Simulation summary

Q: What does B2GP-PLYP-D3(BJ)//ωB97X-D3(BJ) give for the gas-phase dissociative ionization e⁻ + SiH(NsBu2) → Si(NsBu2)⁺ + H + 2 e⁻ (remark: not checked against measurements)?
A: The thermochemical reaction threshold ΔE(0 K) is 8.90 eV.

Task: estimate the r²SCAN+rVV10 with PBEsol's Born charges and ε∞ result for an anatase cell of 8 TiO2 units with 4 of its titanium atoms replaced by tellurium (space group P1, single quasi-random configuration, referred to ideal anatase axes with a ≤ b, one domain at 0 K, cell clamped at its stress-free size and shape) (remark: this method missed its lab check; the anatase cell is partly reconstructed; functionals give different forms of the anatase cell; the cell is polar, so this may be a frozen ferroelectric's response).
Answer: average static permittivity ⟨ε_s⟩ 30.5, ε_a(0) 27.6, ε_b(0) 28.2 and static dielectric constant along c 35.7

Q: What does harmonic transition-state theory on r²SCAN+rVV10//rev-vdW-DF2 give for HCN* → CH* + N* on Co/Si-terminated CoSi(100) (remark: the same calculation in rev-vdW-DF2 missed its lab check on barriers; the slab's lower magnetic state isn't used)?
A: The log10 of the forward rate constant in s⁻¹ at 200 °C is -0.8, the log10 of the forward rate constant in s⁻¹ at 300 °C is 1.5, the log10 of the forward rate constant in s⁻¹ at 400 °C is 3.2 and the log10 of the reactive uptake coefficient per gas-surface collision at T = 300 °C is -2.4.

Q: What does ωB97M-V//ωB97X-D3(BJ) give for the gas-phase dissociation SiMe3(iBu) → SiMe3 + iBu (remark: not checked against measurements)?
A: The BDE(0 K) is 3.87 eV.

Task: estimate the optB88-vdW//rev-vdW-DF2 result for dissociation of adsorbed cyclo[CCH(O)CH2CH2CCHCH2CH] into cyclo[CCH(O)CH2CH2CCHCHCH]* and H* on Rh(211) (remark: not checked against measurements).
Answer: reaction energy with each species adsorbed separately -0.58 eV

Task: estimate the binary-encounter-Bethe (BEB) theory on Hartree-Fock orbitals with an ωB97M-V threshold result for gaseous As(vinyl) (name: vinylarsenic) (remark: not checked against measurements).
Answer: total electron-impact ionization cross section at 70 eV 8.80 Å², total electron-impact ionization cross section at 100 eV 8.27 Å², total electron-impact ionization cross section at 200 eV 6.25 Å², total electron-impact ionization cross section at 500 eV 3.53 Å² and total electron-impact ionization cross section at 1000 eV 2.11 Å²

Task: estimate the HSE06 ΔSCF on r²SCAN+rVV10 geometries result for a surface F atom (bonded to Al of the adsorbate; 0.7 Å below the adsorbate-free surface's top heavy atom) beside reacted AlMe2Cl (split into CH3AlClF (with F from the slab, on F) and CH3 (on Si)) on F/Si(100)-(2×1) (1 ML, one F per dimer atom) (areal coverage of 0.85 per square nanometer) (remark: its lab check passed, but had no case like this; other products may be lower).
Answer: fluorine 1s ionisation energy referred to the adsorbate-free surface's vacuum level after calibration against a single measured line 691.04 eV

Task: estimate the PBE0-D3(BJ)//ωB97X-D3(BJ) result for the gas-phase dissociative ionization e⁻ + Si(nBu)Cl2 → Si(nBu)Cl + Cl⁺ + 2 e⁻ (remark: not checked against measurements).
Answer: thermochemical reaction threshold ΔE(0 K) 16.49 eV

Task: estimate the RPBE ΔSCF on r²SCAN+rVV10 geometries result for a C atom (bonded to H, 2 C and Ru, and to Ru of the surface; one of 2 alike) of intact adsorbed RuCp2 on bare (110) face of RuAl (areal coverage of 1.00 per square nanometer) (remark: not checked against measurements; at best metastable, as a reacted form is lower).
Answer: C 1s CLS (reference: C bonded to H, 2 C and Ru in RuCp2 gas, adsorbate-free surface WF added) -0.57 eV

Task: estimate the r²SCAN+rVV10 result for an N atom (in C6H18HfN3; bonded to 2 C and Hf, and to Hf of the surface; one of 2 alike) of the adsorbed product of the step Hf(NMe2)4 → Hf(NMe2)3* + NMe2* on bare monoclinic HfO2(-111) (coverage 0.76 per nm²) (remark: the product may have lower forms).
Answer: smallest bond length d(N–C) 1.46 Å, largest bond length d(N–C) 1.47 Å, bond distance R(N–Hf) 2.19 Å, nitrogen–hafnium bond distance to the surface 2.32 Å and vertical position with respect to the top non-H surface atom prior to adsorption 1.3 Å

Q: What does r2SCAN give for a Ga atom (neighbours O at 1.82, 1.82 and 1.85 Å; nearest metal Ga at 2.90 Å; 2.4 Å from the defect) at an O vacancy holding one H (charge 0; as H on metal; the missing O was bonded to 1 In, 1 Ga and 1 Zn; nearest metals Zn at 1.7 Å, In at 2.0 Å, Ga at 2.4 Å, Ga at 3.4 Å and Ga at 3.6 Å) in amorphous phase of InGaZnO4 (3 K/ps quench) (remark: a learned potential made the glass; this form is never the stable one in HSE06)?
A: The s-like net spin within the atom's PAW radius is 0.039 electrons, the p-electron spin moment of the atom within its PAW sphere is 0.062 electrons and the d-projected spin population within the atomic PAW sphere is 0.018 electrons.

Q: What does HSE06-D3(BJ)//r²SCAN+rVV10 give for the reaction O-H* + Ru(tmm)(CO)3 → O-Ru(CO)3(tmm·H)* (Ru(tmm)(CO)3 = tricarbonyl(trimethylenemethane)ruthenium) at a full inhibitor layer of 3-hexyne (bound by hexyne + H* → C6H11*; 2.7 per nm²) on a-TiO2 (4.1 OH/nm²) (supercell area of 1.46 nm²) (remark: not checked against measurements; one patch of a glass that a learned potential made)?
A: The transition-state energy relative to the separated reactants is 1.73 eV, the activation energy from the adsorbed state is 2.24 eV, the ΔE_TS, inhibited minus uninhibited surface, each at its best site is 1.51 eV and the adsorbed-product state energy with respect to the isolated reactants is 0.66 eV.

Task: estimate the rev-vdW-DF2 result for Al(N(CH3)2)Cl2* on Al/Ni-terminated NiAl(110).
Answer: r_max(Al–Cl), adsorbate-internal bonds 2.28 Å

Q: What does transition-state theory on ωB97M-V//r²SCAN+rVV10 give for the reaction O-[C4H12NSi]* + HfI4 → O-HfI3* + [C4H12NSi]I at a full inhibitor layer of bis(dimethylamino)dimethylsilane (bound by SiMe2(NMe2)2 + H* → SiC4H12N* + C2H7N; 2.1 per nm²), less one molecule per cell, on amorphous SiO2 with 4.1 OH per nm² (1.45 nm² cell, gas at 10 Pa) (remark: not checked against measurements; one patch of a glass that a learned potential made; the reference layer relaxed to a lower form; the slab has a lower form; with estimated vibrations)?
A: The lg(k/s⁻¹) for the reaction starting from the adsorbed state, 250 °C is -4.1.

Q: What does r2SCAN give for Mo migration by the vacancy mechanism in Mo in Im-3m (path: a nearest-neighbour hop)?
A: The activation barrier for hopping is 1.41 eV.

Task: estimate the HSE06 on r²SCAN+rVV10 geometries result for layered hexagonal (held flat) AlN with Er on 33.3% of the cation sites (stress-free, one quasi-random Al32Er16N48 cell) (remark: not checked against measurements; 4f levels left out).
Answer: valence-band maximum relative to that of the wurtzite phase, aligned at the anions 1.07 eV and LUMO level relative to the wurtzite phase's LUMO, aligned at the anions -0.42 eV

Q: What does one-shot HSE06 on r²SCAN+rVV10 orbitals and geometries give for a free-standing (001) film of 6 cation layers cut from polar orthorhombic (Pca21) Hf0.5Zr0.5O2 (polar axis c, Hf and Zr in alternate planes, at +1.5% biaxial strain, bare, faces named by its polarization as cut) (remark: not checked against measurements; the film left that phase as it relaxed, and what it became depends on the search)?
A: The surface excess energy per unit area, averaged over both sides and referenced to the equally strained crystal is 1.422 J m-2 and the energy relative to the unstrained bulk monoclinic (P21/c) phase is 491.9 meV per cation.

Task: estimate the scalar-relativistic ωB97M-V result for an isolated pair of neutral Na and Fe atoms (lowest electronic state found, relative to the separate atoms) (remark: not checked against measurements).
Answer: E_int at R = 0.15 Å 9828.8 eV, E_int at R = 0.2 Å 5589.8 eV, E_int at R = 0.25 Å 3512.9 eV, E_int at R = 0.3 Å 2380.6 eV, E_int at R = 0.35 Å 1622.4 eV and E_int at R = 0.4 Å 1115.6 eV

Task: estimate the r²SCAN+rVV10 result for a full inhibitor layer of CF3COOH (bound by CF3COOH → C2O2F3* + ½ H2) on bare Ru(0001) (1.57 nm² cell, 6.3 molecules per nm²).
Answer: maximum gap diameter in the layer after loss of its most weakly bound molecule 2.1 Å, A_vdW/A_surface, with A_vdW the area covered by the molecules' van der Waals spheres 0.99, widest opening diameter 0.3 Å and average elevation of the molecules' outermost atoms above the surface 4.9 Å

Task: estimate the B2GP-PLYP-D3(BJ)//ωB97X-D3(BJ) result for F atom loss from gaseous SeOF2 to form SeOF (remark: not checked against measurements).
Answer: BDE(0 K) 3.66 eV

Q: What does LDA give for rutile TiO2 with 2 Sc_Ti and 1 V_O per 8-f.u. cell (lowest-energy config. found, fully strained (101) epi film on SnO2, SG P1, ideal rutile a, b, c axes) (remark: not checked against measurements)?
A: The unit-cell dimension a is 4.700 Å, the lattice parameter b is 4.727 Å, the cell parameter along the c axis is 3.001 Å, the volume per f.u. is 33.22 Å³ and the largest departure of a unit-cell angle from 90° is 3.6 °.

Q: What does HSE06 give for V_O with added N near the a-Al2O3/a-InGaZnO4 interface (z = 0.2 Å into amorphous InGaZnO4, with z = 0 at interface 1) (remark: one site in one model; this method missed its lab check)?
A: The 14N isotropic hyperfine interaction at the main spin-bearing atom, charge state +2 is 34.9 MHz.

Task: estimate the r²SCAN+rVV10 result for Gd on the Hf sublattice paired with a missing O atom at the 180° ferroelectric domain wall on (010) in polar orthorhombic (Pca2₁) Hf0.5Zr0.5O2 (wall retaining the tetragonal pattern and polar-layer alignment and moving with O kept inside its cation tetrahedron, layer-by-layer cation order along [001], q = +1, defect at reduced coordinates (0, 0, 0) and (0.25, -0.25, 0.25) of the nonpolar parent structure, 3-fold oxygen site, 53 Å² of wall per defect) (remark: not checked against measurements; the wall slides freely from some places; a well on the path isn't counted; uncorrected for its images' field, which can attract the wall).
Answer: maximum cumulative energy rise as the domain wall passes the defect, easier direction 0.741 eV and overall migration barrier of the domain wall past the defect in the harder direction 0.891 eV

Q: What does r²SCAN-D4/SMD//B3LYP-D4 give for the aqueous oxidation of the Ge-Ge bond of GeH2F-GeH3 (a cluster model of germanium) by HO2⁻ (3 further explicit waters, etchant at 1 mol/L, multistep oxidation) (remark: this method missed its lab check; the change with temperature is unreliable; ωB97M-V's barriers for Ge and SiGe are far above those from measured etch rates)?
A: The log10 k (Eyring, per bond, k in s⁻¹, 80 °C, 1 M etchant) is 6.8.

Task: estimate the HSE06 (partly with r²SCAN force constants) + T-matrix and Boltzmann transport result for a Co-on-Al substitution (Co(Al)) in 2H-AlN (isotropic average, defect density 1e20 cm-3, -1 charge state, 3 unpaired spins, electron-phonon scattering not included) (remark: the same calculation in r2SCAN missed its lab check on dopants that give free carriers; the defect's scattering is probably a little low; leaves out scattering by the defect's spin or reorientation).
Answer: lattice thermal conductivity (LTC) at T = 200 K 265 W m-1 K-1, lattice thermal conductivity (LTC) at T = 400 K 129 W m-1 K-1 and lattice thermal conductivity (LTC) at T = 600 K 88.5 W m-1 K-1

Q: What does optB88-vdW//rev-vdW-DF2 give for adsorbed SiHCl2 on the silicon-terminated (111) surface of CoSi2 already bearing 5.4 SiCl per square nanometer (A = 1.12 nm²) (remark: the same calculation in rev-vdW-DF2 missed its lab check on clean surfaces)?
A: The E_form (ref. HCl(g), SiH4(g), H2(g)) is -2.37 eV and the change in E_ads with respect to the pristine surface (positive = less strongly bound) is 0.28 eV.

Task: estimate the LAK on r²SCAN geometries result for SnO2 (P42/mnm) with H on 2.08% of the O sites (1.1×10²¹ cm⁻³) (periodic array of neutral dopants, at the undoped r2SCAN lattice, no spin-orbit coupling) (remark: not checked against measurements).
Answer: Fermi energy referenced to the CBM (RBA, dopant-free host, same electron density) 1.250 eV and D(E_F) for rigid bands of the pure host at matched electron density 1.8e+21 per eV per cm³

Task: estimate the r2SCAN result for a vacant Si site on the Sc/Si-terminated (010) facet of ScSi (structure type CrB) (without reconstruction, thermodynamically most stable termination) (remark: this method missed its lab check on pure metals' adatoms; uses lower magnetic states in which it wasn't relaxed).
Answer: hopping barrier along [001] 2.74 eV, Arrhenius activation energy for diffusion (formation + migration) in direction [001], stoichiometric material at 300 °C 4.57 eV, E_m⊥, migration barrier perpendicular to the [001] direction 3.17 eV and diffusion activation energy Q = E_f + E_m across [001], stoichiometric crystal at 300 °C 5.00 eV

Task: estimate the r2SCAN result for an In atom (neighbours O at 2.15, 2.16, 2.17, 2.23, 2.26 and 2.34 Å; nearest metal Ga at 3.10 Å; 4.9 Å from the defect) at an O vacancy holding one H (charge 0; as H on metal; the missing O was bonded to 2 Ga and 1 Zn; nearest metals Ga at 1.7 Å, Ga at 2.0 Å, Zn at 2.2 Å, Ga at 3.3 Å and Ga at 3.3 Å) in amorphous In-Ga-Zn oxide (In:Ga:Zn = 1:4:1) (remark: not checked against measurements; a learned potential made the glass; it may ionize in a larger cell; this method's Ga and In couplings were 30 to 70% too small in two measured radicals; the isotropic part lacks core polarization; this form is never the stable one in HSE06).
Answer: ¹¹⁵In hyperfine tensor average (A_xx + A_yy + A_zz)/3 313 MHz, principal ¹¹⁵In hyperfine coupling constant of least magnitude 310 MHz, second-strongest principal hyperfine coupling to the indium-115 nucleus 311 MHz and principal hyperfine parameter A_ii of ¹¹⁵In (largest in magnitude) 319 MHz

Task: estimate the ωB97M-V/SMD//B3LYP-D4 result for the intermediate in the aqueous oxidation of the Si-Si bond of Si(SiH3)(NH2)(OH)-SiH3 (a cluster model of silicon with nitrogen) by peracetic acid (3 further explicit waters, etchant at 1 mol/L, multistep oxidation; at this point: adduct).
Answer: Wiberg bond index (WBI) for the Si-Si bond to the departing group 0.91, IAO-derived charge of the silicon center 1.02 e and intrinsic atomic orbital (IAO) charge of the departing silicon 0.31 e

Task: estimate the r²SCAN+rVV10 result for the etch step CH3Cl(g) → CH3 (on 1 O) + Cl (on 1 Zr) (CH3Cl breaking its C-Cl bond) on bare m-ZrO2(-111) surface (cell area 1.33 nm²).
Answer: Bader charge on the reacting Zr atom in the transition state 2.66 e, Bader charge on the reacting O atom in the transition state -1.18 e, Bader charge on the reacting C atom in the transition state 0.11 e and Bader charge on the reacting Cl atom in the transition state -0.58 e

Q: What does CCSD(T)//ωB97X-D3(BJ) give for gaseous NiOCl (name: chlorooxonickel) (remark: not checked against measurements; lacks the spin-orbit correction)?
A: The IE_ad (rearranged cation structure) is 11.00 eV.